Computed values

Within Boltzmann equation in r²SCAN+U, Hg-1234 (HgCu4Ca3Ba2O10) is found to have a relative contribution of phonon coherences to the lattice thermal conductivity at 300 K (BTE, r2SCAN+U) of 13.00 % and an average frequency-normalised phonon broadening at 300 K at the r2SCAN+U level of 3.3 %.
Y2CuS2O14Te2 [P-1, #2] was studied in Boltzmann equation in r²SCAN+U, where its relative contribution of phonon coherences to the lattice thermal conductivity at 300 K (BTE, r2SCAN+U) equals 14.08 % and its average frequency-normalised phonon broadening at 300 K at the r2SCAN+U level equals 2.5 %.
NiMgO2 [I4_1/amd, #141] was studied in Boltzmann equation in r²SCAN+U, where its relative contribution of phonon coherences to the lattice thermal conductivity at 300 K (BTE, r2SCAN+U) equals 1.29 % and its average frequency-normalised phonon broadening at 300 K from r2SCAN+U Boltzmann transport calculations equals 1.02 %.
Fe2LiF7 [P2_1/c, #14] was studied in Boltzmann equation in r²SCAN+U, where its relative contribution of phonon coherences to the lattice thermal conductivity at 300 K (BTE, r2SCAN+U) equals 28.62 % and its average frequency-normalised phonon broadening at 300 K at the r2SCAN+U level equals 4.1 %.
Within Boltzmann equation in r²SCAN+U, CoBaTeO6 [P312, #149] is found to have a relative contribution of phonon coherences to the lattice thermal conductivity at 300 K (BTE, r2SCAN+U) of 3.00 %, a lattice thermal conductivity anisotropy κ_max/κ_min at 300 K (r2SCAN+U, BTE) of 1.93 and an average frequency-normalised phonon broadening at 300 K from r2SCAN+U Boltzmann transport calculations of 1.40 %.
Within Boltzmann equation in r²SCAN+U, Ta6CoZnCu8O24 [R-3, #148] is found to have a relative contribution of phonon coherences to the lattice thermal conductivity at 300 K (BTE, r2SCAN+U) of 40.20 % and an average frequency-normalised phonon broadening at 300 K at the r2SCAN+U level of 3.9 %.
Ta2CrMg2O8 [P-1, #2] was studied in Boltzmann equation in r²SCAN+U, where its relative contribution of phonon coherences to the lattice thermal conductivity at 300 K (BTE, r2SCAN+U) equals 11.50 % and its average frequency-normalised phonon broadening at 300 K from r2SCAN+U Boltzmann transport calculations equals 1.72 %.
Within Boltzmann equation in r²SCAN+U, WO2F [C2/c, #15] is found to have a relative contribution of phonon coherences to the lattice thermal conductivity at 300 K (BTE, r2SCAN+U) of 4.15 % and an average frequency-normalised phonon broadening at 300 K from r2SCAN+U Boltzmann transport calculations of 2.30 %.
Within Boltzmann equation in r²SCAN+U, triclinic iron orthovanadate is found to have a relative contribution of phonon coherences to the lattice thermal conductivity at 300 K (BTE, r2SCAN+U) of 16.88 % and an average frequency-normalised phonon broadening at 300 K from r2SCAN+U Boltzmann transport calculations of 2.52 %.
double perovskite CoCa2TeO6 was studied in Boltzmann equation in r²SCAN+U, where its relative contribution of phonon coherences to the lattice thermal conductivity at 300 K (BTE, r2SCAN+U) equals 9.33 % and its average frequency-normalised phonon broadening at 300 K from r2SCAN+U Boltzmann transport calculations equals 2.09 %.
Within Boltzmann equation in r²SCAN+U, HgCu2Rb4O4 [Pmna, #53] is found to have a relative contribution of phonon coherences to the lattice thermal conductivity at 300 K (BTE, r2SCAN+U) of 52.00 % and an average frequency-normalised phonon broadening at 300 K from r2SCAN+U Boltzmann transport calculations of 8.00 %.
V3Tl5O12 [Ia-3d, #230] was studied in Boltzmann equation in r²SCAN+U, where its relative contribution of phonon coherences to the lattice thermal conductivity at 300 K (BTE, r2SCAN+U) equals 42.95 %, its lattice thermal conductivity anisotropy κ_max/κ_min at 300 K (r2SCAN+U, BTE) equals 1.00, its r2SCAN+U BTE phonon thermal conductivity κ_ph in the direction of poorest heat conduction at 300 K equals 1.12 W m-1 K-1, its average frequency-normalised phonon broadening at 300 K from r2SCAN+U Boltzmann transport calculations equals 3.63 % and its r2SCAN+U direction-averaged lattice thermal conductivity κ_L at 300 K equals 1.12 W m-1 K-1.
Within Boltzmann equation in r²SCAN+U, VCr2BaO6 [C2/m, #12] is found to have a relative contribution of phonon coherences to the lattice thermal conductivity at 300 K (BTE, r2SCAN+U) of 3.75 % and an average frequency-normalised phonon broadening at 300 K at the r2SCAN+U level of 1.3 %.
O1-NiO2 [P-3m1] was studied in Boltzmann equation in r²SCAN+U+rVV10, where its relative contribution of phonon coherences to the lattice thermal conductivity at 300 K (BTE, r2SCAN+U) equals 0.06 %, its r2SCAN+U BTE phonon thermal conductivity κ_ph in the direction of poorest heat conduction at 300 K equals 5.38 W m-1 K-1, its lattice thermal conductivity anisotropy κ_max/κ_min at 300 K (r2SCAN+U, BTE) equals 77.41, its average frequency-normalised phonon broadening at 300 K from r2SCAN+U Boltzmann transport calculations equals 0.17 % and its orientation-averaged phonon thermal conductivity at T = 300 K from r²SCAN+U Boltzmann transport calculations equals 279.42 W m-1 K-1.
Cu2Ta4O11 [P212121] was studied in Boltzmann equation in r²SCAN+U, where its relative contribution of phonon coherences to the lattice thermal conductivity at 300 K (BTE, r2SCAN+U) equals 59.62 %, its lattice thermal conductivity anisotropy κ_max/κ_min at 300 K (r2SCAN+U, BTE) equals 1.35, its r2SCAN+U BTE phonon thermal conductivity κ_ph in the direction of poorest heat conduction at 300 K equals 1.16 W m-1 K-1, its average frequency-normalised phonon broadening at 300 K at the r2SCAN+U level equals 5.7 % and its r2SCAN+U direction-averaged lattice thermal conductivity κ_L at 300 K equals 1.33 W m-1 K-1.
Within Boltzmann equation in r²SCAN+U, copper aluminum dioxide [P6_3/mmc, #194] is found to have a relative contribution of phonon coherences to the lattice thermal conductivity at 300 K (BTE, r2SCAN+U) of 4.78 %, a lattice thermal conductivity anisotropy κ_max/κ_min at 300 K (r2SCAN+U, BTE) of 1.49, a r2SCAN+U BTE phonon thermal conductivity κ_ph in the direction of poorest heat conduction at 300 K of 52.37 W m-1 K-1, an average frequency-normalised phonon broadening at 300 K from r2SCAN+U Boltzmann transport calculations of 2.34 %, an orientation-averaged phonon thermal conductivity at T = 300 K from r²SCAN+U Boltzmann transport calculations of 61.00 W m-1 K-1 and a κ_l,avg at T = 300 K and grain size d = 20 nm from r²SCAN+U of 17.3 W m-1 K-1. Experimentally, CuAlO2 (delafossite, R-3m) has a thermal conductivity of 3.5 W/(m K) (298 K).
W2BaO6 [C2/m, #12] was studied in Boltzmann equation in r²SCAN+U, where its relative contribution of phonon coherences to the lattice thermal conductivity at 300 K (BTE, r2SCAN+U) equals 6.09 % and its average frequency-normalised phonon broadening at 300 K from r2SCAN+U Boltzmann transport calculations equals 2.29 %.
Ni2Y2O7 [Fd-3m, #227] was studied in Boltzmann equation in r²SCAN+U, where its relative contribution of phonon coherences to the lattice thermal conductivity at 300 K (BTE, r2SCAN+U) equals 5.48 %, its lattice thermal conductivity anisotropy κ_max/κ_min at 300 K (r2SCAN+U, BTE) equals 1.00, its r2SCAN+U BTE phonon thermal conductivity κ_ph in the direction of poorest heat conduction at 300 K equals 10.76 W m-1 K-1, its average frequency-normalised phonon broadening at 300 K from r2SCAN+U Boltzmann transport calculations equals 1.51 % and its r2SCAN+U direction-averaged lattice thermal conductivity κ_L at 300 K equals 10.8 W m-1 K-1.
Within Boltzmann equation in r²SCAN+U, V4Ta2O9 [P-1, #2] is found to have a relative contribution of phonon coherences to the lattice thermal conductivity at 300 K (BTE, r2SCAN+U) of 1.75 % and an average frequency-normalised phonon broadening at 300 K from r2SCAN+U Boltzmann transport calculations of 1.11 %.
Within Boltzmann equation in r²SCAN+U, sodium cobalt oxide [Pna2_1, #33] is found to have a relative contribution of phonon coherences to the lattice thermal conductivity at 300 K (BTE, r2SCAN+U) of 17.00 % and an average frequency-normalised phonon broadening at 300 K from r2SCAN+U Boltzmann transport calculations of 4.00 %.
InCrB2O6 [R-3, #148] was studied in Boltzmann equation in r²SCAN+U, where its relative contribution of phonon coherences to the lattice thermal conductivity at 300 K (BTE, r2SCAN+U) equals 1.15 % and its average frequency-normalised phonon broadening at 300 K from r2SCAN+U Boltzmann transport calculations equals 0.72 %.
Within Boltzmann equation in r²SCAN+U, SnMnGeO6 [Pna2_1, #33] is found to have a relative contribution of phonon coherences to the lattice thermal conductivity at 300 K (BTE, r2SCAN+U) of 2.73 % and an average frequency-normalised phonon broadening at 300 K from r2SCAN+U Boltzmann transport calculations of 0.81 %.
Within Boltzmann equation in r²SCAN+U, VMg4O5 [P6_3/mmc, #194] is found to have a relative contribution of phonon coherences to the lattice thermal conductivity at 300 K (BTE, r2SCAN+U) of 4.45 % and an average frequency-normalised phonon broadening at 300 K from r2SCAN+U Boltzmann transport calculations of 0.69 %.
Within Boltzmann equation in r²SCAN+U, V2SiO5 [Fddd, #70] is found to have a relative contribution of phonon coherences to the lattice thermal conductivity at 300 K (BTE, r2SCAN+U) of 6.89 % and an average frequency-normalised phonon broadening at 300 K from r2SCAN+U Boltzmann transport calculations of 1.43 %.
Within Boltzmann equation in r²SCAN+U, Tm2CuS2O14Te2 [P-1, #2] is found to have a relative contribution of phonon coherences to the lattice thermal conductivity at 300 K (BTE, r2SCAN+U) of 14.67 % and an average frequency-normalised phonon broadening at 300 K from r2SCAN+U Boltzmann transport calculations of 2.64 %.
Within Boltzmann equation in r²SCAN+U, Rh2O3(II)-type Fe2O3 [Pbcn] is found to have a relative contribution of phonon coherences to the lattice thermal conductivity at 300 K (BTE, r2SCAN+U) of 8.44 % and an average frequency-normalised phonon broadening at 300 K at the r2SCAN+U level of 2.3 %.
Within Boltzmann equation in r²SCAN+U, ZnNi4O5 [C2/m] is found to have a relative contribution of phonon coherences to the lattice thermal conductivity at 300 K (BTE, r2SCAN+U) of 3.20 % and an average frequency-normalised phonon broadening at 300 K from r2SCAN+U Boltzmann transport calculations of 2.12 %.
MoGaO4 [I4_1md, #109] was studied in Boltzmann equation in r²SCAN+U, where its relative contribution of phonon coherences to the lattice thermal conductivity at 300 K (BTE, r2SCAN+U) equals 4.19 % and its average frequency-normalised phonon broadening at 300 K from r2SCAN+U Boltzmann transport calculations equals 1.70 %.
FeNi2F6 [Pbcn, #60] was studied in Boltzmann equation in r²SCAN+U, where its relative contribution of phonon coherences to the lattice thermal conductivity at 300 K (BTE, r2SCAN+U) equals 14.00 % and its average frequency-normalised phonon broadening at 300 K from r2SCAN+U Boltzmann transport calculations equals 2.20 %.
Ni2La2O5 [C2/c, #15] was studied in Boltzmann equation in r²SCAN+U, where its relative contribution of phonon coherences to the lattice thermal conductivity at 300 K (BTE, r2SCAN+U) equals 17.00 % and its average frequency-normalised phonon broadening at 300 K from r2SCAN+U Boltzmann transport calculations equals 3.80 %.
Within Boltzmann equation in r²SCAN+U+rVV10, molybdenum oxide trifluoride [Cm, #8] is found to have a relative contribution of phonon coherences to the lattice thermal conductivity at 300 K (BTE, r2SCAN+U) of 7.79 % and an average frequency-normalised phonon broadening at 300 K from r2SCAN+U Boltzmann transport calculations of 2.55 %.
Within Boltzmann equation in r²SCAN+U, Cu2Ac2O5 [Pbam, #55] is found to have a relative contribution of phonon coherences to the lattice thermal conductivity at 300 K (BTE, r2SCAN+U) of 27.34 % and an average frequency-normalised phonon broadening at 300 K at the r2SCAN+U level of 5.1 %.